When the 17 O atoms (those within 4 Å of the defect) at an O vacancy holding one H (charge -1; as H on metal; the missing O was bonded to 2 In and 1 Ga; nearest metals In at 2.0 Å, In at 2.0 Å, In at 3.4 Å, In at 3.4 Å and In at 3.5 Å) in amorphous In-Ga oxide (In:Ga = 3:1) is calculated with DFT (r2SCAN) (remark: not checked against measurements; a learned potential made the glass; metals trap two of the electrons, and in HSE06 such forms are almost never as stable as charge +1; without the cell's charged background, about 0.2 eV higher per unit of positive charge), the initial-state ⟨E$_B$(defect) − E$_B$(no defect)⟩ for the O 1s level of the same atoms is -0.22 eV.
When the 10 O atoms (those within 4 Å of the defect) at an O vacancy (charge 0; the missing O was bonded to 1 Ga and 2 Zn; nearest metals Zn at 1.5 Å, Ga at 1.7 Å, Zn at 1.9 Å, Zn at 3.2 Å and Zn at 3.5 Å) in a-InGaZnO$_4$ model prepared by cooling at 3 K/ps is calculated with DFT (r2SCAN) (remark: not checked against measurements; a learned potential made the glass), the initial-state ⟨E$_B$(defect) − E$_B$(no defect)⟩ for the O 1s level of the same atoms is 0.01 eV.
We ran DFT (r2SCAN) on the 10 non-hydroxyl O atoms (those within 4 Å of the defect) at interstitial H (charge -1; as a hydroxyl; nearest metals Zn at 2.3 Å, Zn at 2.5 Å, In at 2.5 Å, In at 2.8 Å and Ga at 3.0 Å) in a-In–Ga–Zn–O with cation ratio In:Ga:Zn = 3:1:1 (remark: not checked against measurements; a learned potential made the glass; metals trap two of the electrons, and in HSE06 such forms are almost never as stable as charge +1; includes a lasting rearrangement of the glass; without the cell's charged background, about 0.2 eV higher per unit of positive charge) and found that its initial-state ⟨E$_B$(defect) − E$_B$(no defect)⟩ for the O 1s level of the same atoms is 0.07 eV.
We ran DFT (r2SCAN) on the 12 O atoms (those within 4 Å of the defect) at an O vacancy (charge 0; the missing O was bonded to 3 Ga; nearest metals Ga at 1.3 Å, Ga at 1.8 Å, Ga at 1.9 Å, Ga at 3.2 Å and Ga at 3.4 Å) in Ga$_2$O$_3$ in the amorphous state (remark: not checked against measurements; a learned potential made the glass; includes a lasting rearrangement of the glass) and found that its initial-state ⟨E$_B$(defect) − E$_B$(no defect)⟩ for the O 1s level of the same atoms is 0.01 eV.
When the 11 O atoms (those within 4 Å of the defect) at interstitial H (charge -1; as H on metal; nearest metals In at 1.7 Å, Ga at 2.5 Å, Ga at 2.6 Å, Zn at 3.2 Å and Ga at 3.3 Å) in a-In–Ga–Zn–O with cation ratio In:Ga:Zn = 2:2:1 is calculated with DFT (r2SCAN) (remark: not checked against measurements; a learned potential made the glass; usually not the lowest form at this charge; includes a lasting rearrangement of the glass; without the cell's charged background, about 0.2 eV higher per unit of positive charge), the initial-state ⟨E$_B$(defect) − E$_B$(no defect)⟩ for the O 1s level of the same atoms is -0.10 eV.
When the 12 O atoms (those within 4 Å of the defect) at interstitial H (charge -1; as H on metal; nearest metals In at 1.7 Å, In at 2.0 Å, In at 3.0 Å, In at 3.1 Å and In at 3.1 Å) in In$_2$O$_3$ in the amorphous state is calculated with DFT (r2SCAN) (remark: not checked against measurements; a learned potential made the glass; usually not the lowest form at this charge; includes a lasting rearrangement of the glass; without the cell's charged background, about 0.2 eV higher per unit of positive charge), the initial-state ⟨E$_B$(defect) − E$_B$(no defect)⟩ for the O 1s level of the same atoms is -0.05 eV.
We ran DFT (r2SCAN) on the 13 O atoms (those within 4 Å of the defect) at interstitial H (charge -1; as H on metal; nearest metals In at 1.7 Å, In at 2.1 Å, Zn at 2.9 Å, Ga at 3.0 Å and In at 3.1 Å) in amorphous In-Ga-Zn oxide (In:Ga:Zn = 4:2:3) (remark: not checked against measurements; a learned potential made the glass; usually not the lowest form at this charge; without the cell's charged background, about 0.2 eV higher per unit of positive charge) and found that its initial-state ⟨E$_B$(defect) − E$_B$(no defect)⟩ for the O 1s level of the same atoms is -0.12 eV.
When the 10 non-hydroxyl O atoms (those within 4 Å of the defect) at interstitial H (charge -1; as a hydroxyl; nearest metals Zn at 2.4 Å, Zn at 2.4 Å, Zn at 2.5 Å, Ga at 2.8 Å and In at 3.0 Å) in a-In–Ga–Zn–O with cation ratio In:Ga:Zn = 1:1:2 is calculated with DFT (r2SCAN) (remark: not checked against measurements; a learned potential made the glass; it may ionize in a larger cell; metals trap two of the electrons, and in HSE06 such forms are almost never as stable as charge +1; without the cell's charged background, about 0.2 eV higher per unit of positive charge), the initial-state ⟨E$_B$(defect) − E$_B$(no defect)⟩ for the O 1s level of the same atoms is 0.01 eV.
We ran PBEsol on HSE06 geometries on the model's 2 O atoms bonded to one H and one Si in the amorphous SiO2 in a stack of Si(001)–SiO$_2$ interface model 4 (remark: atoms' shifts narrowly missed their lab check; one small model of the interface) and found that its mean initial-state ΔBE(O 1s) relative to the a-SiO$_2$ interior average is -0.29 eV, its lowest initial-state shift ΔE$_B$ of the O 1s level relative to its mean in the interior of the amorphous SiO$_2$ is -0.43 eV and its upper end of the range of initial-state O 1s binding-energy shifts from the average line inside the a-SiO$_2$ is -0.15 eV.
When the 13 non-hydroxyl O atoms (those within 4 Å of the defect) at interstitial H (charge +1; as a hydroxyl; nearest metals Zn at 2.4 Å, Ga at 2.5 Å, In at 2.6 Å, In at 2.7 Å and In at 2.7 Å) in amorphous In-Ga-Zn oxide (In:Ga:Zn = 2:1:1) is calculated with DFT (r2SCAN) (remark: not checked against measurements; a learned potential made the glass; without the cell's charged background, about 0.2 eV higher per unit of positive charge), the initial-state ⟨E$_B$(defect) − E$_B$(no defect)⟩ for the O 1s level of the same atoms is 0.07 eV.
When the model's 2 O atoms bonded to three Hf and one Si in the amorphous HfO2 in a stack of HfO2/SiO2 on Si(001) is calculated with PBEsol on HSE06 geometries (remark: atoms' shifts narrowly missed their lab check; one small model of the interface; includes this model's interface dipole), the site-averaged O 1s core-level binding-energy shift (initial-state approximation, referenced to the mean inside the amorphous SiO$_2$ layer on the upper face of the channel) is 0.60 eV, the minimum O 1s core-level binding-energy shift (initial-state approximation, referenced to the mean inside the amorphous SiO$_2$ layer on the upper face of the channel) is 0.59 eV and the maximum initial-state O 1s core-level shift relative to the mean line inside the amorphous SiO$_2$ on the upper face of the channel is 0.60 eV.
When the 12 O atoms (those within 4 Å of the defect) at an O vacancy (charge 0; the missing O was bonded to 3 Ga; nearest metals Ga at 1.5 Å, Ga at 1.6 Å, Ga at 2.2 Å, Ga at 3.4 Å and Ga at 3.7 Å) in non-crystalline Ga-Zn oxide of metal composition Ga:Zn = 5:1 is calculated with DFT (r2SCAN) (remark: not checked against measurements; a learned potential made the glass), the initial-state ⟨E$_B$(defect) − E$_B$(no defect)⟩ for the O 1s level of the same atoms is -0.02 eV.
We ran DFT (r2SCAN) on the 11 O atoms (those within 4 Å of the defect) at interstitial H (charge -1; as H on metal; nearest metals In at 1.8 Å, Zn at 1.9 Å, In at 2.7 Å, Zn at 2.8 Å and Zn at 3.6 Å) in amorphous In-Ga-Zn oxide (In:Ga:Zn = 5:1:3) (remark: not checked against measurements; a learned potential made the glass; usually not the lowest form at this charge; without the cell's charged background, about 0.2 eV higher per unit of positive charge) and found that its initial-state ⟨E$_B$(defect) − E$_B$(no defect)⟩ for the O 1s level of the same atoms is -0.24 eV.
When the 105 O atoms in a-In–Ga–Zn–O with cation ratio In:Ga:Zn = 10:1:1 (defect-free, quenched sample 3) is calculated with DFT (r2SCAN) (remark: not checked against measurements; a learned potential made the glass), the mean initial-state O 1s core-level shift (CLS) of the 5 sites with 2 In and 1 Ga nearest neighbours, relative to the mean binding energy of all O sites is -0.09 eV, the mean initial-state O 1s core-level shift (CLS) of the 3 sites with 2 In and 1 Zn nearest neighbours, relative to the mean binding energy of all O sites is -0.20 eV, the mean initial-state ΔE$_B$(O 1s) for the 20 sites with O–In coordination number 3 (zero at the mean of all O sites) is -0.17 eV, the mean initial-state O 1s core-level shift (CLS) of the 18 sites with 3 In and 1 Ga nearest neighbours, relative to the mean binding energy of all O sites is 0.05 eV, the mean initial-state O 1s core-level shift (CLS) of the 18 sites with 3 In and 1 Zn nearest neighbours, relative to the mean binding energy of all O sites is 0.04 eV and the mean initial-state ΔE$_B$(O 1s) for the 34 sites with O–In coordination number 4 (zero at the mean of all O sites) is 0.10 eV.
When the 11 O atoms (those within 4 Å of the defect) at an O vacancy holding one H (charge +1; as H on metal; the missing O was bonded to 3 In and 1 Ga; nearest metals In at 2.2 Å, In at 2.2 Å, In at 2.3 Å, Ga at 2.4 Å and In at 3.1 Å) in amorphous In-Ga-Zn oxide (In:Ga:Zn = 4:1:1) is calculated with DFT (r2SCAN) (remark: not checked against measurements; a learned potential made the glass; without the cell's charged background, about 0.2 eV higher per unit of positive charge), the initial-state ⟨E$_B$(defect) − E$_B$(no defect)⟩ for the O 1s level of the same atoms is 0.22 eV.
When the 12 non-hydroxyl O atoms (those within 4 Å of the defect) at interstitial H (charge -1; as a hydroxyl; nearest metals Ga at 2.5 Å, Ga at 2.5 Å, Ga at 2.5 Å, In at 2.5 Å and Ga at 3.1 Å) in non-crystalline In-Ga oxide of metal composition In:Ga = 1:1 is calculated with DFT (r2SCAN) (remark: not checked against measurements; a learned potential made the glass; metals trap two of the electrons, and in HSE06 such forms are almost never as stable as charge +1; includes a lasting rearrangement of the glass; without the cell's charged background, about 0.2 eV higher per unit of positive charge), the initial-state ⟨E$_B$(defect) − E$_B$(no defect)⟩ for the O 1s level of the same atoms is -0.08 eV.
We ran DFT (r2SCAN) on the 12 O atoms (those within 4 Å of the defect) at an O vacancy (charge 0; the missing O was bonded to 2 In and 2 Zn; nearest metals Zn at 1.6 Å, In at 1.7 Å, In at 2.4 Å, Zn at 2.4 Å and Zn at 3.7 Å) in a-In–Ga–Zn–O with cation ratio In:Ga:Zn = 2:1:3 (remark: not checked against measurements; a learned potential made the glass) and found that its initial-state ⟨E$_B$(defect) − E$_B$(no defect)⟩ for the O 1s level of the same atoms is -0.13 eV.
We ran PBEsol on HSE06 geometries on the model's 14 O atoms bonded to two Al and one In in the amorphous Al2O3 in a stack of Al$_2$O$_3$ on the In-terminated InAs(001) surface (remark: atoms' shifts narrowly missed their lab check; one small model of the interface) and found that its mean initial-state ΔBE(O 1s) relative to the a-Al$_2$O$_3$ interior average is 0.30 eV, its lowest initial-state shift ΔE$_B$ of the O 1s level relative to its mean in the interior of the amorphous Al$_2$O$_3$ is -0.11 eV and its upper end of the range of initial-state O 1s binding-energy shifts from the average line inside the a-Al$_2$O$_3$ is 0.88 eV.
We ran DFT (r2SCAN) on the 13 O atoms (those within 4 Å of the defect) at an O vacancy (charge +2; the missing O was bonded to 2 In and 1 Zn; nearest metals Zn at 2.0 Å, In at 2.3 Å, In at 2.6 Å, Ga at 3.2 Å and Zn at 3.3 Å) in a-In–Ga–Zn–O with cation ratio In:Ga:Zn = 3:1:2 (remark: not checked against measurements; a learned potential made the glass; without the cell's charged background, about 0.2 eV higher per unit of positive charge) and found that its initial-state ⟨E$_B$(defect) − E$_B$(no defect)⟩ for the O 1s level of the same atoms is 0.34 eV.
We ran PBEsol on HSE06 geometries on the model's 3 O atoms bonded to two Sn in the rutile SnO2 in a stack of amorphous SiO2 on rutile SnO2(101) (remark: atoms' shifts narrowly missed their lab check; one small model of the interface) and found that its mean initial-state O 1s binding-energy shift (relative to the mean line inside the rutile SnO2) is -1.24 eV, its lowest initial-state O 1s binding-energy shift (relative to the mean line inside the rutile SnO2) is -1.53 eV and its highest initial-state O 1s binding-energy shift (relative to the mean line inside the rutile SnO2) is -0.94 eV.
We ran PBEsol on HSE06 geometries on the model's 2 O atoms bonded to two Si and one Zr in the amorphous SiO2 in a stack of m-ZrO$_2$(001) on a-SiO$_2$ (remark: atoms' shifts narrowly missed their lab check; one small model of the interface; includes this model's interface dipole) and found that its mean initial-state O 1s binding-energy shift (relative to the mean line inside the monoclinic ZrO2) is 1.03 eV, its lowest initial-state O 1s binding-energy shift (relative to the mean line inside the monoclinic ZrO2) is 0.97 eV and its highest initial-state O 1s binding-energy shift (relative to the mean line inside the monoclinic ZrO2) is 1.10 eV.
When the 11 O atoms (those within 4 Å of the defect) at interstitial H (charge -1; as H on metal; nearest metals Ga at 1.6 Å, Zn at 1.9 Å, Ga at 2.5 Å, Zn at 3.2 Å and Zn at 3.5 Å) in a-In–Ga–Zn–O with cation ratio In:Ga:Zn = 1:3:6 is calculated with DFT (r2SCAN) (remark: not checked against measurements; a learned potential made the glass; usually not the lowest form at this charge; without the cell's charged background, about 0.2 eV higher per unit of positive charge), the initial-state ⟨E$_B$(defect) − E$_B$(no defect)⟩ for the O 1s level of the same atoms is -0.28 eV.
When the 9 non-hydroxyl O atoms (those within 4 Å of the defect) at interstitial H (charge -1; as a hydroxyl; nearest metals Zn at 2.5 Å, Zn at 2.6 Å, Zn at 2.7 Å, Zn at 3.0 Å and Zn at 3.0 Å) in non-crystalline Ga-Zn oxide of metal composition Ga:Zn = 1:5 is calculated with DFT (r2SCAN) (remark: not checked against measurements; a learned potential made the glass; it may ionize in a larger cell; metals trap two of the electrons, and in HSE06 such forms are almost never as stable as charge +1; without the cell's charged background, about 0.2 eV higher per unit of positive charge), the initial-state ⟨E$_B$(defect) − E$_B$(no defect)⟩ for the O 1s level of the same atoms is 0.10 eV.
We ran DFT (r2SCAN) on the 12 O atoms (those within 4 Å of the defect) at an O vacancy (charge +2; the missing O was bonded to 1 In, 1 Ga and 1 Zn; nearest metals In at 2.4 Å, Zn at 2.4 Å, Ga at 3.2 Å, Ga at 3.3 Å and In at 3.4 Å) in a-In–Ga–Zn–O with cation ratio In:Ga:Zn = 1:3:2 (remark: not checked against measurements; a learned potential made the glass; includes a lasting rearrangement of the glass; without the cell's charged background, about 0.2 eV higher per unit of positive charge) and found that its initial-state ⟨E$_B$(defect) − E$_B$(no defect)⟩ for the O 1s level of the same atoms is 0.26 eV.
When the 13 O atoms (those within 4 Å of the defect) at interstitial H (charge -1; as H on metal; nearest metals Ga at 1.5 Å, Ga at 2.2 Å, Ga at 2.8 Å, Ga at 3.1 Å and Ga at 3.7 Å) in amorphous In-Ga oxide (In:Ga = 1:2) is calculated with DFT (r2SCAN) (remark: not checked against measurements; a learned potential made the glass; usually not the lowest form at this charge; includes a lasting rearrangement of the glass; without the cell's charged background, about 0.2 eV higher per unit of positive charge), the initial-state ⟨E$_B$(defect) − E$_B$(no defect)⟩ for the O 1s level of the same atoms is -0.19 eV.
When the 10 non-hydroxyl O atoms (those within 4 Å of the defect) at interstitial H (charge +1; as a hydroxyl; nearest metals Zn at 2.4 Å, Zn at 2.5 Å, In at 2.8 Å, Ga at 3.0 Å and In at 3.1 Å) in a-In–Ga–Zn–O with cation ratio In:Ga:Zn = 2:1:2 is calculated with DFT (r2SCAN) (remark: not checked against measurements; a learned potential made the glass; without the cell's charged background, about 0.2 eV higher per unit of positive charge), the initial-state ⟨E$_B$(defect) − E$_B$(no defect)⟩ for the O 1s level of the same atoms is 0.16 eV.
When the 12 non-hydroxyl O atoms (those within 4 Å of the defect) at interstitial H (charge -1; as a hydroxyl; nearest metals Ga at 2.3 Å, In at 2.5 Å, Ga at 2.6 Å, In at 2.8 Å and Ga at 2.9 Å) in a-In–Ga–Zn–O with cation ratio In:Ga:Zn = 1:2:1 is calculated with DFT (r2SCAN) (remark: not checked against measurements; a learned potential made the glass; it may ionize in a larger cell; metals trap two of the electrons, and in HSE06 such forms are almost never as stable as charge +1; includes a lasting rearrangement of the glass; without the cell's charged background, about 0.2 eV higher per unit of positive charge), the initial-state ⟨E$_B$(defect) − E$_B$(no defect)⟩ for the O 1s level of the same atoms is -0.12 eV.
When the 21 O atoms (those within 4 Å of the defect) at an O vacancy holding one H (charge -1; as H on metal; the missing O was bonded to 3 In; nearest metals In at 1.9 Å, In at 2.0 Å, In at 2.4 Å, In at 2.7 Å and Zn at 4.0 Å) in non-crystalline In-Zn oxide of metal composition In:Zn = 5:1 is calculated with DFT (r2SCAN) (remark: not checked against measurements; a learned potential made the glass; the structure isn't a minimum in HSE06; it may ionize in a larger cell; metals trap two of the electrons, and in HSE06 such forms are almost never as stable as charge +1; without the cell's charged background, about 0.2 eV higher per unit of positive charge), the initial-state ⟨E$_B$(defect) − E$_B$(no defect)⟩ for the O 1s level of the same atoms is -0.07 eV.
When the model's 3 O atoms bonded to one C and one Si in the amorphous SiO2 in a stack of SiO$_2$/4H-SiC (polar faces, model 2) is calculated with PBEsol on HSE06 geometries (remark: atoms' shifts narrowly missed their lab check; one small model of the interface), the mean initial-state ΔBE(O 1s) relative to the a-SiO$_2$ interior average is 0.60 eV, the lowest initial-state shift ΔE$_B$ of the O 1s level relative to its mean in the interior of the amorphous SiO$_2$ is 0.53 eV and the upper end of the range of initial-state O 1s binding-energy shifts from the average line inside the a-SiO$_2$ is 0.65 eV.
We ran DFT (r2SCAN) on the 12 non-hydroxyl O atoms (those within 4 Å of the defect) at interstitial H (charge +1; as a hydroxyl; nearest metals Ga at 2.4 Å, In at 2.4 Å, Zn at 2.5 Å, Ga at 2.6 Å and Ga at 2.9 Å) in a-In–Ga–Zn–O with cation ratio In:Ga:Zn = 2:3:1 (remark: not checked against measurements; a learned potential made the glass; without the cell's charged background, about 0.2 eV higher per unit of positive charge) and found that its initial-state ⟨E$_B$(defect) − E$_B$(no defect)⟩ for the O 1s level of the same atoms is 0.16 eV.